Computed values

monoclinic Y₅Te₆ (C2/m) by r2SCAN+rVV10 -> resistivity–mean free path product along the worst axis 26.3 ×10⁻¹⁶ Ω m²
orthorhombic MnScGaS₄ (Pnma) by r2SCAN -> number of electrons in occupied 3p states per S atom 4.8, VBM-referenced center of mass of the occupied S 3p partial DOS -3.10 eV
rhombohedral Hf₄MnIr₂ (R-3m) by r2SCAN -> Bader partial charge averaged over Hf sites 1.54 e, Bader partial charge averaged over Mn sites -0.63 e, Bader partial charge averaged over Ir sites -2.76 e
monoclinic Ba₃Sr₂Si₂N₆ (C2/c) by r2SCAN shifted to the HSE06 gap -> calculated optical absorption onset relative to Eg 0.60 eV, direct-transition absorption onset at α = 10 × 10⁴ cm⁻¹ 3.32 eV, direct absorption coefficient at 589 nm 0.00 per μm, photovoltaic efficiency limit of a 0.5 μm film from direct optical transitions 5.8 %
Au5Sn7 (C2/m) by r2SCAN -> plasma frequency ωp 5.38 eV, rms band velocity at the Fermi level 8.45 ×10⁵ m/s, figure of merit ρ0λ 15.5 ×10⁻¹⁶ Ω m², lowest free-carrier plasma energy 4.38 eV, ωp,max 6.45 eV, product of resistivity and electron mean free path along the most favourable axis 11.7 ×10⁻¹⁶ Ω m²
monoclinic C₅H₄N₂O₄Zn (P2₁/c) by r2SCAN+rVV10 -> calculated smallest direct gap 3.27 eV
triclinic YbPSe₄ (P-1) by r2SCAN+rVV10 -> P-site Vzz -0.80 ×10²¹ V/m², EFG asymmetry parameter η at the P site 0.71
ZrNi9Sn2 (P4/mmm) by r2SCAN -> unscreened plasma energy of the conduction electrons 2.39 eV, lowest principal unscreened plasma frequency 2.25 eV, lowest bulk plasmon energy 16.08 eV, plasmonic figure of merit −ε′/ε″ at 633 nm 0.42, solar absorptance of an opaque sample 37 %, light transmittance τv of a 10 nm layer 23 %
tetragonal SmCuGa₃ (I4mm) by r2SCAN -> interband imaginary permittivity ε″ at 3 eV 18, interband imaginary permittivity ε″ at 5 eV 8.3
monoclinic MnMoF₅ (C2/c) by r2SCAN+U shifted to the HSE06 gap -> n(589 nm) at 3° from c 1.56, real part of the refractive index for E ∥ b at 589 nm 1.60, principal refractive index at 589 nm (axis close to the bc-plane normal) 1.61
trigonal Zr₂Ni₆Al (P-3m1) by r2SCAN -> CIELAB lightness L* 82, CIE a* -1, b* coordinate in CIELAB colour space 4, CIELAB chroma C* 4
orthorhombic CH₃Br (Cmc2₁) by HSE06 -> calculated energy band gap 6.0 eV